Calculated properties

1. Ga$_{8}$N$_{3}$P$_{3}$Sb$_{2}$ in P1, O$_{\mathrm{N}}$ center (site 3 of 3), 1 in 6: r²SCAN density of electronic states g(E) within roughly 0.4 eV on either side of the Fermi level 0.100 states/eV per atom
2. HfZrW$_{2}$Ag$_{2}$ in Imma: GGA-PBEsol density of electronic states g(E) within roughly 0.4 eV on either side of the Fermi level 0.514 states/eV per atom, shear modulus (VRH average) 67.01 GPa, Hill-averaged Young's modulus 178.1 GPa, maximum zone-centre vibrational frequency of the computational cell 213.6 cm-1, Poisson's ratio (Voigt–Reuss–Hill average) 0.329, polycrystalline longitudinal elastic wave velocity v$_{l}$ 4.426 km/s
3. Cs4O5At in I4, F substituting for O (site 2 of 2), 1 in 15: GGA-PBEsol density of electronic states g(E) within roughly 0.4 eV on either side of the Fermi level 0.220 states/eV per atom
4. Ca$_{2}$Pt$_{3}$Zn in R-3m, O$_{\mathrm{i}}$[0] center, 24-atom cell: LDA density of electronic states g(E) within roughly 0.4 eV on either side of the Fermi level 0.356 states/eV per atom
5. La6IrP2Se3 in P-1: SOGGA density of electronic states g(E) within roughly 0.4 eV on either side of the Fermi level 0.536 states/eV per atom
6. MgMn$_{2}$Rh$_{3}$ in P4/mmm, Rh$_{\mathrm{Mn}}$[0] center, 24-atom cell: r²SCAN density of electronic states g(E) within roughly 0.4 eV on either side of the Fermi level 0.844 states/eV per atom, degree of spin polarisation around E$_{F}$ 43.14 %, maximum site-projected spin moment 3.860 μB
7. NbPd5Si in Cmmm: r²SCAN density of electronic states g(E) within roughly 0.4 eV on either side of the Fermi level 0.751 states/eV per atom
8. RhSn$_{2}$ in I4/mcm: GGA-PBEsol density of electronic states g(E) within roughly 0.4 eV on either side of the Fermi level 0.395 states/eV per atom
9. ScMnFe$_{4}$ in F-43m, Mo$_{\mathrm{Fe}}$ center, 25% Mo: r²SCAN (remark: doubtful) density of electronic states g(E) within roughly 0.4 eV on either side of the Fermi level 0.668 states/eV per atom, degree of spin polarisation around E$_{F}$ -4.69 %, cell spin magnetic moment 8.045 μB, maximum site-projected spin moment 3.722 μB
10. Fe$_{6}$SiGe$_{2}$ in P31m, Vac$_{\mathrm{Fe}}$[0] center (13-fold site), 27-atom cell: HSE density of electronic states g(E) within roughly 0.4 eV on either side of the Fermi level 0.360 states/eV per atom, degree of spin polarisation around E$_{F}$ -23.67 %, cell spin magnetic moment 42.07 μB, maximum site-projected spin moment 3.041 μB
11. Ba2IrO4 in I4/mmm, neutral Ir vacancy, 35-atom cell: GGA-PBEsol density of electronic states g(E) within roughly 0.4 eV on either side of the Fermi level 0.558 states/eV per atom
12. LaNiAl in P2$_{1}$/c, Cd$_{\mathrm{Al}}$ center, 1 in 8: LDA density of electronic states g(E) within roughly 0.4 eV on either side of the Fermi level 0.634 states/eV per atom
13. Zr$_{2}$RhCo in Cmcm: BEEF-vdW density of electronic states g(E) within roughly 0.4 eV on either side of the Fermi level 0.741 states/eV per atom
14. La2Ni2GeSi in P-6m2, neutral Ge vacancy, 24-atom cell: r2SCAN+rVV10 density of electronic states g(E) within roughly 0.4 eV on either side of the Fermi level 0.857 states/eV per atom
15. Sc$_{2}$RuAgC in P4/mmm, N$_{\mathrm{C}}$ center, 1 in 6: r²SCAN density of electronic states g(E) within roughly 0.4 eV on either side of the Fermi level 0.469 states/eV per atom
16. Ca$_{2}$Y$_{4}$HfTiP$_{8}$ in C2/m: LAK density of electronic states g(E) within roughly 0.4 eV on either side of the Fermi level 0.136 states/eV per atom
17. NiCo$_{2}$O$_{4}$ in I4$_{1}$/amd: LDA density of electronic states g(E) within roughly 0.4 eV on either side of the Fermi level 0.726 states/eV per atom, degree of spin polarisation around E$_{F}$ -43.47 %, maximum site-projected spin moment 1.161 μB
18. TiTaIr2Co4 in P4mm, Ru substituting for Ir, 1 in 8: vdW-DF2 density of electronic states g(E) within roughly 0.4 eV on either side of the Fermi level 1.055 states/eV per atom
19. TaSn$_{2}$SSe$_{5}$ in P3m1, Pb$_{\mathrm{Sn}}$ center (next to 6 Se), 1 in 8: r2SCAN+rVV10 density of electronic states g(E) within roughly 0.4 eV on either side of the Fermi level 0.246 states/eV per atom
20. HfNb$_{2}$C$_{2}$ in C2/m, W$_{\mathrm{Nb}}$ center, 1 in 14: r2SCAN+rVV10+SOC density of electronic states g(E) within roughly 0.4 eV on either side of the Fermi level 0.295 states/eV per atom
21. La$_{3}$Ru in Pnma, Zr$_{\mathrm{La}}$ center (site 1 of 2), 8.33% Zr: HSE density of electronic states g(E) within roughly 0.4 eV on either side of the Fermi level 0.923 states/eV per atom
22. Sn$_{4}$C$_{2}$PSe in Amm2: HSE density of electronic states g(E) within roughly 0.4 eV on either side of the Fermi level 0.161 states/eV per atom
23. ScHf$_{2}$Ga$_{9}$ in P4/mmm, Ga$_{\mathrm{Sc}}$[0] center, 48-atom cell: HISS density of electronic states g(E) within roughly 0.4 eV on either side of the Fermi level 0.305 states/eV per atom
24. Ag$_{11}$CuSn$_{3}$Sb in Pmm2, Vac$_{\mathrm{Ag}}$[0] center (site 2 of 6), 32-atom cell: GGA-PBEsol density of electronic states g(E) within roughly 0.4 eV on either side of the Fermi level 0.268 states/eV per atom
25. CaAg$_{2}$ in Imma, Ag$_{\mathrm{Ca}}$[0] center, 24-atom cell: optB88-vdW density of electronic states g(E) within roughly 0.4 eV on either side of the Fermi level 0.380 states/eV per atom
26. Nb$_{3}$Bi in Pm-3n, Vac$_{\mathrm{Nb}}$[0] center, 32-atom cell: r²SCAN density of electronic states g(E) within roughly 0.4 eV on either side of the Fermi level 0.637 states/eV per atom
27. Hf$_{2}$MnRh in P4/mmm: HSE density of electronic states g(E) within roughly 0.4 eV on either side of the Fermi level 0.206 states/eV per atom
28. Ti$_{2}$TaNbC$_{4}$ in Pmmm, Nb$_{\mathrm{Ta}}$[0] center, 32-atom cell: OFR2 density of electronic states g(E) within roughly 0.4 eV on either side of the Fermi level 0.287 states/eV per atom
29. Mn$_{5}$B$_{2}$Ge in Fmmm, S$_{\mathrm{B}}$ center, 1 in 8: GGA-PBEsol density of electronic states g(E) within roughly 0.4 eV on either side of the Fermi level 0.897 states/eV per atom, degree of spin polarisation around E$_{F}$ 17.80 %, cell spin magnetic moment 30.86 μB, maximum site-projected spin moment 1.703 μB
30. NiCuAl$_{2}$ in Fm-3m, Zn$_{\mathrm{Cu}}$ center, 1 in 8: r2SCAN+SOC density of electronic states g(E) within roughly 0.4 eV on either side of the Fermi level 0.218 states/eV per atom
31. Nb$_{4}$Rh$_{4}$As$_{3}$P in Pm: optB86b-vdW density of electronic states g(E) within roughly 0.4 eV on either side of the Fermi level 0.648 states/eV per atom
32. Nb$_{6}$WAl in Pm-3, Vac$_{\mathrm{W}}$[0] center, 32-atom cell: OFR2 density of electronic states g(E) within roughly 0.4 eV on either side of the Fermi level 0.961 states/eV per atom